Simulation summary

crystal & space group & case & method & remark & result \\
\hline
SiH3Cl on an otherwise clean Mo(110) surface & - & molecularly adsorbed at 0.89 per nm² & r2SCAN+rVV10 & at best metastable, as a reacted form is lower in r2SCAN+rVV10 & deformation energy of the substrate 0.17 eV; distortion energy of the adsorbate, E_dist,ads 2.67 eV; interaction energy of the strained adsorbate and surface in the distortion/interaction analysis -5.68 eV; non-local dispersion part of the adsorption energy -0.33 eV; change in zero-point vibrational energy on adsorption -0.06 eV; highest harmonic wavenumber of the adsorbate 1608 cm⁻¹ \\
diamond cubic Si & Fd-3m & C_i–Sn_Si complex, charge -1, spin 1/2, about Cs symmetry, nucleus: Si with 4 Si at 2.33 to 2.36 Å, 3.72 Å from the atom with the most spin, mean of 2 alike & DD-PBE0 on HSE06 geometries & probably depends on the cell's size & net spin within the atom's Voronoi cell 0.027 electrons \\
an SnS-type monolayer of SnSe & - & at -2% strain along the armchair axis with the other axis held, in a form with no polar shift, on the polar form's lattice & r2SCAN & not checked against measurements & energy relative to the polar phase 98.06 meV per 4-atom cell \\
adsorbate-free Ru(0001) & - & Pt atom (bonded to 6 C, and to Ru of the surface) of intact adsorbed Pt(MeCp)Me3, areal coverage of 0.99 per square nanometer & r2SCAN ΔSCF on r2SCAN+rVV10 geometries & not checked against measurements; partly dissociated, with a bond stretched by over 18%; at best metastable, as a reacted form is lower; less sure for a transition metal in a compound & core-level Pt 4f7/2 binding-energy shift (relative to Pt bonded to 8 C in gaseous Pt(MeCp)Me3, after adding the adsorbate-free surface's work function) -0.89 eV; initial-state part of the Pt 4f7/2 shift (relative to Pt bonded to 8 C in gaseous Pt(MeCp)Me3, after adding the adsorbate-free surface's work function) 1.76 eV; final-state (screening) part of the Pt 4f7/2 shift (relative to Pt bonded to 8 C in gaseous Pt(MeCp)Me3, after adding the adsorbate-free surface's work function) -2.65 eV \\